First-principles data

At the r2SCAN on HSE06 geometries level, Sc replacing Si complexed with P replacing C in 4H-SiC (4H polytype, charge +1, spin 1/2, on the quasi-cubic site of C and the quasi-cubic site of Si, about Cs symmetry, nucleus: Si with 4 C at 1.87 to 1.89 Å, 4.48 Å from the atom with the most spin, mean of 2 alike) (remark: the isotropic part lacks core polarization) shows a ²⁹Si isotropic hyperfine coupling constant of -6.27 MHz and an axial component b of the ²⁹Si hyperfine tensor (A∥ = a + 2b) of -2.46 MHz.

According to HSE06, Au on Si's site next to interstitial Cr in diamond cubic Si (Fd-3m) (charge 0, spin 3/2, about C3v symmetry, nucleus: Si with 3 Si at 2.35 to 2.36 Å, 1 Au at 2.50 Å and 1 Cr at 2.69 Å, 2.69 Å from the atom with the most spin, mean of 3 alike) (remark: may be spin-contaminated; sensitive to the k-mesh; the isotropic part lacks core polarization) has a ²⁹Si isotropic hyperfine coupling constant of 47.7 MHz and an axial component b of the ²⁹Si hyperfine tensor (A∥ = a + 2b) of 7.47 MHz.